Na_i in wurtzite zinc oxide (space group P6_3mc) (charge state +1) was studied in DFT-PBEsol, where its minimum principal value of the onsite force-constant tensor Φ_ii of the sodium atom equals 8.2 eV/Å², its middle eigenvalue of the on-site force-constant matrix of Na equals 11.9 eV/Å² and its largest eigenvalue of the on-site force-constant matrix of Na equals 11.9 eV/Å².